Task: estimate the r2SCAN on r2SCAN+rVV10 geometries result for a surface Si atom (bonded to 3 Si, and to Mg of the adsorbate; 0.1 Å below the adsorbate-free surface's top heavy atom; one of 2 alike) beside the adsorbed product of the step MgCp2 → Mg(C5H5)* + C5H5* on clean Si(100)-p(2×2) with buckled dimers (coverage 0.85 per nm²) (remark: the product may have lower forms).
Answer: atoms-in-molecules (AIM) charge on Si in the ground state -0.14 e and net Bader charge of the core-ionized silicon atom, core-hole charge included -1.31 e

Q: What does r2SCAN on r2SCAN+rVV10 geometries give for a Si atom (bonded to 3 H and Si; 2.1 Å above the adsorbate-free surface's top heavy atom) of intact adsorbed Si2H6 on beta-Si₃N₄ (0001) (clean surface) (coverage 0.67 per nm²) (remark: the surface is metastable, as it has a lower form; at best metastable, as a reacted form is lower)?
A: The atoms-in-molecules (AIM) charge on Si in the ground state is 1.56 e, the net Bader charge of the core-ionized silicon atom, core-hole charge included is 0.87 e and the number of electrons gained by the adsorbate on core-hole formation from Bader analysis, which overestimates the charge transfer is 0.26.